DFT results

Calculations on Sn on Zn's site with added H near the interface of amorphous Al2O3 on amorphous InGaZn4O7 (2.3 Å into the amorphous InGaZn4O7 from interface 1) with HISS (remark: one site in one model; a metastable level in HSE06; the glass itself may hold the carrier; the same calculation in HSE06 missed its lab check) yield a +2/+1 CTL referenced to the VBM of amorphous InGaZn4O7 of 2.67 eV.